First-principles data

gaseous Co(guan)3 (guan: N,N'-diisopropyl-2-dimethylamidoguanidinato) was studied in PBE0-D3(BJ), where its shortest Co-N distance (centre to ligand) equals 1.924 Å, its longest Co-N distance (centre to ligand) equals 1.996 Å, its intrinsic atomic orbital charge on the central Co equals 1.18 e and its Bader charge on the central Co equals 1.33 e.
Within PBE0-D3(BJ), gaseous Co(iPr-amd)2 (iPr-amd: N,N'-diisopropylacetamidinato) is found to have a shortest Co-N distance (centre to ligand) of 2.012 Å, a longest Co-N distance (centre to ligand) of 2.016 Å, an intrinsic atomic orbital charge on the central Co of 1.19 e and a Bader charge on the central Co of 1.22 e.